compound	space group	system	theory	result
Hf2CrN3(10-10)	P-3m1	11.0-Å-thick slab	PBE	mean nearest-neighbor separation 2.075 Å; extent of the slab's atomic coordinates along the surface normal 9.781 Å; minimum distance between any two atoms 1.839 Å
LaNi2Ge2	I4/mmm	(100) surface, 4.2 Å film	PBEsol	mean nearest-neighbor separation 2.406 Å; extent of the slab's atomic coordinates along the surface normal 2.586 Å; minimum distance between any two atoms 2.345 Å
Sc3In	-	(111)-oriented film, about 8 Å thick, with magnesium in place of the outermost indium	PBEsol	mean nearest-neighbor separation 3.128 Å; thickness between the outermost atoms 5.202 Å; shortest interatomic distance between a substituted site and the remainder of the film 3.150 Å
TaMoCN(11-20)	P3m1	7.3-Å-thick slab	PBE	mean nearest-neighbor separation 2.092 Å; extent of the slab's atomic coordinates along the surface normal 5.759 Å; minimum distance between any two atoms 2.030 Å
high-temperature clinoenstatite (MgSiO3)	C2/c	(001) slab, 9.9-Å-thick slab	PBE	mean nearest-neighbor separation 1.695 Å; extent of the slab's atomic coordinates along the surface normal 8.458 Å; minimum distance between any two atoms 1.563 Å
antifluorite K2S(111)	-	4.2-Å-thick slab	LDA	mean nearest-neighbor separation 3.109 Å; extent of the slab's atomic coordinates along the surface normal 2.092 Å; minimum distance between any two atoms 3.109 Å
NiAs-type CrTe(11-20)	-	4.0-Å-thick slab	PBEsol	mean nearest-neighbor separation 2.665 Å; extent of the slab's atomic coordinates along the surface normal 2.719 Å; minimum distance between any two atoms 2.665 Å
GeSb2Se4(11-20)	R-3m	7.7-Å-thick slab	PBEsol	mean nearest-neighbor separation 2.512 Å; extent of the slab's atomic coordinates along the surface normal 8.327 Å; minimum distance between any two atoms 2.412 Å